When lutetium at the hafnium position in o-hafnium oxide (Pca2_1, no. 29) (total magnetic moment 1 μB for q = 0 and 0 μB for q = -1) is calculated with DD-r2SCAN (remark: the same atoms are lower as another defect; from an extrapolated curve; such values missed their lab check), the reorganisation energy λ for q = 0, starting at the q = -1 equilibrium geometry is 1.08 eV and the S (q = 0, from the q = -1 geometry) is 34.

When the reaction MoHCp2* → MoH(Cp)* + (Cp)* on Mo/N-terminated β-Mo2N(001) is calculated with r2SCAN+rVV10//rev-vdW-DF2 (remark: the same calculation in rev-vdW-DF2 missed its lab check; no saddle, as the path falls straight to the products; the top lies below the separated reactants or products), the forward barrier on the proposed reaction coordinate, measured from the adsorbed reactant is -0.03 eV.

We ran harmonic transition-state theory on RPBE//rev-vdW-DF2 on the reaction CH3NC* → CH2NC* + H* on Al/Co-terminated CoAl(110) and found that its log10 k_f(200 °C) in s⁻¹ is -0.5, its log10 k_f(300 °C) in s⁻¹ is 1.6, its log10 k_f(400 °C) in s⁻¹ is 3.2 and its log10 of the reverse rate coefficient in s⁻¹ per surface site at 300 °C, for unit coverages of the reacting species is 1.2.

We ran RPBE ΔSCF on r2SCAN+rVV10 geometries on a surface Ru atom (bonded to H and 9 Ru, and to C of the adsorbate; 1.2 Å below the adsorbate-free surface's top heavy atom) beside intact adsorbed (benzene)(1,3-cyclohexadiene)ruthenium on Ru(0001) surface with a 1/4 ML p(2×2) oxygen adlayer in hcp hollow sites (coverage = 0.99/nm2) (remark: its lab check passed, but had no case like this) and found that its BE(Ru 3d5/2) relative to the Fermi edge with single-line experimental calibration is 279.62 eV and its Ru 3d5/2 chemical shift referenced to the substrate's own Ru 3d5/2 line is -0.38 eV.

We ran r2SCAN+rVV10 on one Ir atom on free-standing monolayer 1H-MoS2 with Nb in place of one Mo (remark: not checked against measurements; assumes that the spin changes freely) and found that its out-of-plane migration barrier through the layer from the landing site is 3.15 eV.

We ran r2SCAN-D4/SMD//B3LYP-D4 with no outer waters on the aqueous conversion of [CrF(H2O)5]⁺ (octahedral, quintet) to [CrF(H2O)3]⁺ (square planar, quintet) (stoichiometry completed with H₂O(l)) (remark: not checked against measurements) and found that its ΔG⦵ at 25 °C is -3.5 kJ mol⁻¹.

We ran rev-vdW-DF2//r2SCAN+rVV10 on the reaction O-H* + MoCl5 → O-MoCl4* + HCl at a full inhibitor layer of methanesulfonic acid (bound by MeSO3H + OH* → CH3SO3* + H2O; 3.6 per nm²) on a-Al2O3 (7.2 OH/nm²) (A = 1.11 nm² per cell) (remark: not checked against measurements; a surface atom is drawn up, over an unknown barrier; one patch of a glass that a learned potential made; other bonds change too; the slab has a lower form) and found that its ΔE_rxn (separated reactants → adsorbed products) is 0.07 eV and its overall energy change of reaction from isolated reactants to isolated products is -0.59 eV.

We ran ωB97M-V/SMD//B3LYP-D4 on the aqueous cleavage of the In-O bond of In(OH)2(H2O)-OGa(OH)2(H2O) (a cluster model of an oxide of In, Ga, Zn or Sn, such as IGZO or ITO) by HF (microsolvated by 3 extra waters, 1 mol/L etchant, metal binds the entering ligand first) (remark: this method missed its lab check; includes the metal's uptake of water; the metal may hold too few waters; forms with a further bridge, which can be much lower, were left out) and found that its ΔG_RC relative to isolated reactants (T = 25 °C) is -66.2 kJ mol⁻¹, its G(TS1) − G(separated reactants) for In-F formation and In-O cleavage at 25 °C is -31.9 kJ mol⁻¹, its relative free energy of the pre-cleavage intermediate carrying a new non-aqua ligand on the metal (25 °C, sum of isolated reactants set to zero) is -76.3 kJ mol⁻¹, its ΔG‡(TS2) with respect to the separated reactants for In–O bond scission at 25 °C is -34.3 kJ mol⁻¹ and its ΔG of the product complex vs. separated reactants (25 °C) is -55.3 kJ mol⁻¹.